Computed values

1. Al2GaB2N5 in Cm, monoclinic: GGA-PBEsol low-frequency dielectric constant 11
2. InSc2YN4 in Cmmm, orthorhombic, +1% biaxial strain in the (001) plane: revTPSS strain-induced change in total energy 2.750 meV/atom, average in-plane stress (tensile positive) 3.828 GPa
3. VMoCr2N4 in P3m1, trigonal: LAK (remark: doubtful: it includes the strain energy of another functional's geometry) heat of formation -0.5 eV/atom
4. Zr3Mg in Pm-3m, cubic: HSE calculated energy band gap 0.0 eV
5. Co3Fe2Mn in P4/mmm, tetragonal: PET-OMat-S (machine-learned potential) heat of formation -0.1 eV/atom
6. Al3RuTa2 in R-3m, rhombohedral: PET-OMAD-S (machine-learned potential) atomic volume 15 Å3/atom
7. SnMgBa in P4/nmm, tetragonal: GGA-PBEsol heat of formation -0.6 eV/atom
8. PtNiF6 in R-3, rhombohedral, +1.5% biaxial strain in the (10-10) plane, other dimensions held: HSE highest spin magnetic moment among all atomic sites 1.807 Bohr magnetons, strain-induced change in total energy 1.966 meV/atom, average in-plane stress (tensile positive) 1.621 GPa
9. Ti3VC2 in R-3m: r²SCAN DOS near EF (about ±0.4 eV) 0.664 states/eV per atom
10. RuLi in P-6m2, hexagonal: vdW-DF ρλ figure of merit for basal-plane transport 3.708 10⁻¹⁶ Ω m², ρ0 × λ (∥ c) 484.9 10⁻¹⁶ Ω m²
11. Mg2HgZn2S5 in R3m: r²SCAN (remark: without LO-TO splitting) highest-frequency Γ mode without LO–TO splitting 405 1/cm
12. L12 Pt3Ti in Pm-3m: LDA Fermi velocity averaged over the Fermi surface 2.338 10⁵ m/s